DFT results

* Hf2Nb5VS12 (P1): HSE06 average distance d_avg from V to the 9 nearest atoms 2.672 angstrom